Formula  Space group  System  Theory  Remark  Result
Ta at the Σ5 [001] symmetric tilt grain boundary with (310) boundary plane in fcc Ir  -  substitutional (Ir replaced), solute loading 1.07 atoms per nm²  DFT-r2SCAN  -  closest Ta-Ir approach 2.65 Å; q_Bader(Ta solute) 1.79 e; normal expansion relative to the clean grain boundary 0.01 Å
a-InGaZnO (In:Ga:Zn = 1:1:2)  -  O atom (bonded to 2 In and 2 Zn; 3.15 Å from the defect) at interstitial H (charge -1; as H on metal; nearest metals Ga at 1.7 Å, Zn at 1.8 Å, Zn at 2.3 Å, Ga at 2.4 Å and Ga at 3.5 Å)  LAK on r2SCAN geometries  such values missed their lab check; a learned potential made the glass; usually not the lowest form at this charge  ¹⁷O C_Q -4.25 MHz
a-Co₆₅Ta₃₅  -  melt-quenched, FM initial guess, clamped nuclei, spin channels combined in parallel  PBEsol + Kubo-Greenwood  this method missed its lab check on glasses; spin mixing could raise it; from only two cells; a learned potential made the glass  electrical resistivity in the T → 0 limit 148 μΩ-cm
beta-Ga2O3  C2/m  Be on Ga's site next to Fe on Ga's site, charge -1, spin 5/2, on the Ga site with 4 O at a mean 1.84 Å and the Ga site with 6 O at a mean 2.00 Å, about C1 symmetry, nucleus: Ga with 6 O at 1.92 to 2.18 Å, 2.94 Å from the atom with the most spin  r2SCAN on HSE06 geometries  the isotropic part lacks core polarization; in a test radical the isotropic part was over 25% off the all-electron value  Fermi contact term for ⁶⁹Ga 6.66 MHz; axial hyperfine coupling constant b of ⁶⁹Ga (with A∥ = a + 2b) 0.76 MHz